Calculated properties

Q: What does SevenNet-0 (machine-learned potential) give for GaHf4Mo [P4/mcc]?
A: The wavenumber of the lowest-lying optical phonon at the Brillouin zone centre (negative if imaginary) is 51.95 1/cm.

Task: estimate the MS1 result for ScSb [P63/mmc] (started as wurtzite).
Answer: electronic density of states near the Fermi level (within about 0.2 eV) 0.090 states/eV per atom and E − E_rocksalt 232.3 meV atom⁻¹

Q: What does r2SCAN give for C3Hf4O [R-3m] (keeping the Ti4C3O lattice)?
A: The theoretical bandgap is 0.00 eV.

Task: estimate the r2SCAN result for BaSr3Zr4O12 [Amm2].
Answer: average electron effective mass 0.64 m_e

Task: estimate the r2SCAN+rVV10 result for Sn2In2Te5 [P-3m1].
Answer: electronic density of states near the Fermi level (within about 0.2 eV) 0.190 states/eV per atom

Q: What does r2SCAN give for C2GeMn4Sc2Si [Amm2] (applied [100]–[001] shear of +4.5%)?
A: The mean nearest-neighbour distance is 2.050 angstrom, the distance from carbon to the closest atom in its first coordination shell is 1.789 angstrom and the longest center-to-vertex distance in the C coordination polyhedron is 1.810 angstrom.

Task: estimate the optB88-vdW result for CuPo [F-43m].
Answer: electronic density of states near the Fermi level (within about 0.2 eV) 0.837 states/eV per atom, average vF 5.645 10⁵ m/s, G_VRH 3.82 GPa, Hill Young's modulus EH 11.14 GPa, C11 47.62 GPa and C12 44.52 GPa

Task: estimate the TASK result for CaTiN2 [P3m1].
Answer: theoretical bandgap 2.24 eV

Q: What does vdW-DF2 give for CSi10Sn5 [P3m1]?
A: The electronic density of states near the Fermi level (within about 0.4 eV) is 0.158 states/eV per atom.

Q: What does HSE06+BSE give for hcp Ar?
A: The binding energy Eb of the lowest-energy direct exciton is 2.439 eV, the E_opt (first bright exciton) is 7.761 eV and the refractive index at 589 nm including excitonic effects is 1.384.
Measurements on Ar (solid, Fm-3m) find an exciton binding energy of 2.36 eV (depends on the exciton model applied) and a refractive index of 1.29 (20 K).

Q: What does HSE06 give for Ca2MoO5 [C2] (-2.25% biaxial strain in the (001) plane)?
A: The unit cell dimension a is 10.25 angstrom, the b-axis length is 4.258 angstrom, the lattice parameter c is 6.469 angstrom, the ρ_calc is 3.610 g/cm^3, the mean nearest-neighbour distance is 1.946 angstrom and the distance from calcium to the closest atom in its first coordination shell is 2.280 angstrom.

Q: What does PET-OMat-S (machine-learned potential) give for AlCoTi3W [Amm2]?
A: The E_form is -0.25 eV/atom.

Task: estimate the PBEsol result for CrAgTe4 [P2/m].
Answer: E_form -0.06 eV/atom

Task: estimate the PBEsol result for Pd2Pt6Ru [Immm].
Answer: spin polarization around the Fermi energy 0.78 %

Task: estimate the SevenNet-l3i5 (machine-learned potential) result for FeTl5Cd [Ama2] (remark: doubtful: it relaxed to a cell whose proportions differ from the given one's by over 8%).
Answer: mean atomic volume 27.5 Å3/atom

Task: estimate the PET-OMat-S (machine-learned potential) result for Cu4Ge4Y3 [Immm].
Answer: mean atomic volume 17.7 Å3/atom